Task: estimate the DFT (r2SCAN) result for CuAgMnSbS₄ (space group I4̄) (remark: doubtful: the cell and its end members may not have kept one structure).
Answer: ΔH_mix relative to Cu₂MnSbS₄ (I4̄2m) and Ag₂MnSbS₄ (I4̄2m) -2.844 meV/atom